We ran r²SCAN on RhRu (space group #166) (-2.25% biaxial strain in the (11-20) plane) and found that its mean magnitude of the group velocity on the Fermi surface is 6.400 10⁵ m/s, its strain energy is 31.07 meV/atom and its ⟨σ_∥⟩ (tension positive) is -16.29 GPa.